DFT results

At the PBEsol level, a (100) slab of PrRh2Si2 (I4/mmm, no. 139) (4.0 Å thick film) shows a magnetization M of 0.49 Bohr magnetons per atom.